Si, Au–Mn complex (Au_{Si}–Mn_{i}), minimum-energy configuration at every charge state / DFT-HSE06 / ΔE^f (q = 0, hydrostatic, ΔV/V0 = -1.5%): 115 meV / ΔE^f (q = 0, hydrostatic, ΔV/V0 = +1.5%): -113 meV / change in defect formation energy at -2% biaxial strain in the (001) plane, most favorable orientation, charge state 0: 98 meV / change in defect formation energy at +2% biaxial strain in the (001) plane, most favorable orientation, charge state 0: -309 meV / ΔE_form (-1% strain, uniaxial stress ∥ [110], q = 0, most stable orientation): -23 meV / ΔE_form (+1% strain, uniaxial stress ∥ [110], q = 0, most stable orientation): -75 meV
amorphous 2:3:1 indium-gallium-zinc oxide, O atom (bonded to 2 In and 1 Ga; 3.10 Å from the defect) at an O vacancy (charge 0; the missing O was bonded to 2 In and 2 Ga; nearest metals In at 1.9 Å, Ga at 1.9 Å, Ga at 2.4 Å, In at 2.4 Å and In at 3.6 Å) / HSE06 on r2SCAN geometries (remark: such values missed their lab check; a learned potential made the glass) / C_Q (e²qQ/h) of ¹⁷O: 5.44 MHz
AlTa2C (P63/mmc), V_Ta–Cl complex / PBEsol on rescaled r2SCAN geometries (remark: not checked against measurements) / log10 of the vacancy-to-host-atom ratio at which half of the chlorine is trapped at 100 °C: -22.2 / log10 of the vacancy-to-host-atom ratio at which half of the chlorine is trapped at 400 °C: -12.7 / log10 of the vacancy-to-host-atom ratio at which half of the chlorine is trapped at 800 °C: -8.3
Ga dangling bond (backed by three N) after F addition, near the HfO2/GaN(0001) interface, interface 1 (HfO2 on Ga-polar GaN(0001)), 0.7 Å into the GaN / DFT-r2SCAN (remark: one site in one model; the site was built around H, so may be tight; a lower structure may be missing; the passivant also bonds to other atoms; not checked against measurements) / energy gained by binding F, relative to interstitial F 5.1 Å into GaN, for EF at the GaN valence-band edge: 3.98 eV / Eb (positive = bound) vs. F_i at 5.1 Å depth in GaN, EF = (EV + EC)/2 of GaN: 3.98 eV / fluorine binding energy (> 0 if bound) relative to the interstitial 5.1 Å within GaN, EF at the CBM of GaN: 3.80 eV
tBuOH adsorbed on bare monoclinic ZrO2(-111), associative (non-dissociative) adsorption at 0.75 nm⁻² / r2SCAN+rVV10 (remark: at best metastable, as a reacted form is lower in r2SCAN+rVV10) / net atoms-in-molecules (Bader) charge on the adsorbate: 0.00 e / vacuum level shift upon adsorption: -0.57 eV
AlN(10-10), with one NH2 on each top Al and one H on each top N, band of the antisymmetric N-H stretch of NH2 bonded to Hf (2 modes per cell) at the reacting site after the step N-H* + N-Hf(NH2)3* → (N)2Hf(NH2)2* + NH3 (earlier: HfCl4 binds at N-H and loses Cl as HCl, then NH3 replaces the grafted group's Cl with NH2, releasing HCl (three times)), 0.9 nm² cell / r2SCAN+rVV10 (remark: the product may have lower forms) / d_avg of the bonds involved in the stretching mode: 1.014 Å / Cartesian harmonic force constant k coupling the two atoms along their bond: 41.2 eV/Å²
amorphous In-Ga-Zn oxide (In:Ga:Zn = 1:4:1), O atom (neighbours Ga at 1.84 Å (which has 4 O), Ga at 1.85 Å (3 O), Zn at 1.97 Å (4 O); 3.22 Å from the defect) at an O vacancy holding one H (charge 0; as H on metal; the missing O was bonded to 2 Ga and 1 Zn; nearest metals Ga at 1.8 Å, Ga at 1.9 Å, Zn at 2.1 Å, Zn at 3.5 Å and In at 3.7 Å) / HSE06 on r2SCAN geometries (remark: a learned potential made the glass; it may ionize in a larger cell; this form is never the stable one in HSE06) / s-like net spin within the atom's PAW radius: 0.008 electrons / p-electron spin moment of the atom within its PAW sphere: 0.058 electrons
S substituted for one Si atom in the top plane of the Si-terminated C49-TiSi2(021) surface, axes labelled so that a < c < b / RPBE on rescaled rev-vdW-DF2 geometries (remark: the same calculation in rev-vdW-DF2 missed its lab check on pure metals; the real surface would probably be partly covered by its own adatoms) / E_sub (S from H2S(g) − H2(g), Si to Si(s)): -1.19 eV / energy of the impurity at this site relative to the same kind of site 5.4 Å deep (negative means more stable here): -2.03 eV
potassium-doped Hf0.5Zr0.5O2 in the polar Pca2_1 phase, K on 6.25% of cation sites with compensating V_O on 4.69% of O sites, stress-free, Hf15Zr15K2O61 SQS supercell, one configuration / DFT-PBEsol (remark: not checked against measurements; a more distorted form of the stress-free polar phase is lower) / cell parameter a: 5.261 Å / b-axis lattice parameter: 5.022 Å / cell parameter c: 5.113 Å
α-AlF3(01-12) at its fivefold site, ligand transfer F* + Zn(C2H5)2 → C2H5* + ZnF(C2H5), which hands C2H5 to a top Al atom (originally bonded to 5 F), 1.92 nm² cell / RPBE//r2SCAN+rVV10 (remark: not checked against measurements; the product has a lower form) / reaction energy from the separated reactants to the separated products: 1.85 eV / desorption energy (E_des) of the gas-phase product: 0.78 eV
c-BN, Mg–Mg complex (Mg_{B}–Mg_{B}), charge 0, spin 1, about C2v symmetry, nucleus: B with 4 N at 1.47 to 1.59 Å, 1.47 Å from the atom with the most spin, mean of 2 alike / DD-PBE0 on HSE06 geometries (remark: probably depends on the cell's size; the sign means little, as η is near 1) / CQ(¹¹B): 0.46 MHz
silanol-bearing (4.9 single SiOH per nm²) α-cristobalite SiO2(101) given 2.5 HF per nm², one impact of a neutral 25 eV Ar atom, normal incidence, aim point 0.1 Å from the highest-lying Si, line–atom distances 0.65 Å (F, 0.4 Å above top) and 0.10 Å (Si, 1.1 Å below top), 0 K slab / DFT-r2SCAN (remark: not checked against measurements; a longer run might end differently; one trajectory, not a mean) / E(relaxed slab) + E(departed species at rest) − E(initial slab) − E(free projectile): 1.70 eV
Co (P63/mmc), under (10-10)[0001] shear, all other stress components relaxed / DFT-PBEsol / ρv² of the slowest elastic wave under 8.8% shear strain: 34.5 GPa
reactant complex of the gas-phase abstraction Co(Me-amd)2 + H → Co(CH3NC(CH3)NCH2)(Me-amd) + H2, triplet; Me-amd: N,N'-dimethylacetamidinate / r2SCAN-D4//ωB97X-D3(BJ) (remark: not checked against measurements) / H_rel (298 K, separated reactants as zero): -149.5 kJ/mol
substitutional fluorine impurity (F_O) in amorphous In-Ga-Zn-O of composition In:Ga:Zn = 5:1:6, host O site with In/Zn/In/Zn neighbours originally at 2.03/2.05/2.09/2.44 Å / DFT-HSE06 (remark: a learned potential made the glass; not checked against measurements; one site in one model) / Fermi level, counted upwards from the conduction band minimum, at which the ion takes two electrons and parts into a neutral O vacancy and a distant ion (charge +1): 0.36 eV
F-covered monoclinic HfO2(-111), 18.3 F atoms/nm², ligand transfer F* + SiHCl(CH3)2 → H* + SiFCl(CH3)2, which hands H to a top Hf atom (originally bonded to 5 F and 3 O), 1.31 nm^2 surface supercell / r2SCAN+rVV10 (remark: the starting site has a lower form; the surface is metastable, as it has a lower form) / ΔZPE of activation from the adsorbed state: 0.01 eV / zero-point vibrational energy correction to the TS energy, with separated reactants as the zero of energy: 0.06 eV / ΔZPE of adsorption before reaction: 0.04 eV